{"formula": "α-cristobalite SiO2(101) with 4.9 Cl per nm²", "case": "O atom (bonded to Si and Cl of the surface) of reacted atomic O (turned into ClO (with Cl from the slab, on Si)), coverage 0.61 per nm²", "xc": "PBEsol ΔSCF on r²SCAN+rVV10 geometries", "remark": "its lab check passed, but had no case like this; other products may be lower; less sure, as electrons probably drifted into a level that the hole pulls down", "core-level O 1s binding energy (from the vacuum level of the adsorbate-free surface, calibrated to one measured line) [eV]": 539.29, "core-level O 1s binding-energy shift (relative to the substrate's own line) [eV]": 0.88}